Simulation summary

crystal & symmetry & case & functional & remark & result \\
\hline
Nb6SnSe8 & P-3 & Br substituting for Se (6-fold site), 1 in 16 & r2SCAN & doubtful: the average over energy may be far from the value at the Fermi level itself, and can even change the other way & DOS near EF (about ±0.4 eV) 0.268 states/eV per atom \\
Ni2AgCuIn8 & P422 & - & PBEsol & - & B0 82 GPa \\
Ba3MoO6 & R-3 & - & DD-RSH-CAM & - & calculated Eg 4.9 eV \\
PbSe2 & I4/mcm & V substituting for Pb, 12.5% V & HSE06 & - & calculated maximum gap around the Fermi energy 0.414 eV; calculated E_LUMO − E_HOMO 0.000 eV; total spin magnetic moment of the cell 3 Bohr magnetons; maximum site-projected spin moment 2.382 Bohr magnetons \\
Ti5Rh3 & Im-3m & - & r2SCAN & - & DOS near EF (about ±0.4 eV) 1.040 states/eV per atom \\
ScRh4Ga3 & Pmmm & - & r2SCAN+SOC & - & DOS near EF (about ±0.4 eV) 0.288 states/eV per atom \\
Sr4Au2N(100) slab & I4/mmm & t_film = 10.1 Å & HSE06 & doubtful: it includes the strain energy of another functional's geometry & surface energy σ 0.4 J/m^2 \\
Ba2Au(100) slab & I4/mcm & t_film = 15.7 Å & HSEsol & - & DOS near EF (about ±0.2 eV) 0.724 states/eV per atom \\
RuIr2Co(110) slab & P4/mmm & t_film = 3.8 Å & HISS & - & calculated Eg 0.0 eV \\
Ni7PtAl4 & Pm & - & r2SCAN & - & B0 195 GPa \\
Sr2HfPt4Ge3 & C222 & - & HISS & - & DOS near EF (about ±0.4 eV) 0.370 states/eV per atom \\
Zr5TiZn6(010) slab & Cmmm & t_film = 6.9 Å & HSE06 & doubtful: it includes the strain energy of another functional's geometry & surface energy σ 1.9 J/m^2 \\
Sn5GeSi4 & Cm & silicon-site phosphorus (next to 4 Sn), on 1 of 12 sublattice sites & r2SCAN & - & cell length a 7.378 Å; unit-cell parameter b 21.28 Å; length of lattice vector c 4.281 Å; average bond length at the dopant site (4 nearest neighbors) 2.633 Å; change in average atomic volume 0.699 % \\
Ta4B3Sn & P63/mmc & - & r2SCAN & - & cell length a 3.271 Å; length of lattice vector c 24.33 Å \\
MoN2(11-20) slab & P-6m2 & t_film = 8.7 Å & vdW-DF3-opt1 & - & calculated Eg 0.0 eV \\
In3Si3PTe8 & P1 & middle one of the dopant pairs & r2SCAN+D3(BJ) & doubtful: the moment doesn't fit the electron count, so bands are partly filled on this k-mesh & total spin magnetic moment of the cell 0.730 Bohr magnetons; maximum site-projected spin moment 0.059 Bohr magnetons \\
V6PtNi & Pm-3 & - & PBEsol & - & DOS near EF (about ±0.4 eV) 1.263 states/eV per atom \\
W & Pm-3n & - & SCAN & - & DOS near EF (about ±0.4 eV) 0.353 states/eV per atom \\
HfPdNiAl & P-3m1 & neutral Al interstitial, 32-atom cell & LDA & - & DOS near EF (about ±0.4 eV) 0.529 states/eV per atom \\
MgCdHgS3 & Cm & neutral Cd-on-Mg antisite (site 2 of 2), 24-atom cell & r2SCAN & - & calculated maximum gap around the Fermi energy 1.335 eV; calculated E_LUMO − E_HOMO 1.335 eV \\
Ni12ZnSb3 & P4/mmm & - & HSE06 & - & DOS near EF (about ±0.4 eV) 0.387 states/eV per atom; polycrystalline shear modulus in the Voigt-Reuss-Hill approximation 82.70 GPa; Young's modulus E in the Hill approximation 216.1 GPa; single-crystal elastic constant C11 286.5 GPa; single-crystal elastic constant C12 128.7 GPa; single-crystal elastic constant C13 145.7 GPa \\
Cu7In & Fm-3m & neutral indium vacancy defect, simulation box of 32 atoms & AM05 & - & DOS near EF (about ±0.4 eV) 0.300 states/eV per atom \\
Pb4CdTe5 & Immm & - & r2SCANh & - & calculated Eg 0.7 eV \\
LaNbO4 & I41/a & (101) surface, 14.6 Å film & PBEsol & - & surface energy σ 1.0 J/m^2 \\
alpha-Sr2VO4 & I4/mmm & Mo substituting for V, 1 in 5 & PBEsol & - & substitution energy 1.8 eV \\
BaGeAs(11-20) slab & P-6m2 & t_film = 9.2 Å & optB88-vdW & - & DOS near EF (about ±0.2 eV) 0.372 states/eV per atom \\
NiAgBi2(11-20) slab & P-3m1 & t_film = 12.9 Å & HSE06 & - & WF 4.4 eV \\
BeCd4SSe4 & R3m & (11-20) surface, 6.2 Å film & PET-OMAD-S+D3(BJ) (machine-learned potential) & - & surface energy σ 0.6 J/m^2 \\
AuCu2 & P63/mmc & - & r2SCAN & - & cell length a 4.888 Å; length of lattice vector c 7.792 Å \\
La3IrPd2Sn3(10-10) slab & P-62m & t_film = 6.5 Å & r2SCAN & - & WF 2.6 eV \\
MnPdTe2 & R3m & ultrathin sheet, 1 monolayer & PBEsol+SOC & doubtful & WF 4.8 eV \\
CsReCl6(11-20) slab & R-3 & t_film = 9.3 Å & HSE06 & - & magnetization M 0.2 μ_B/atom \\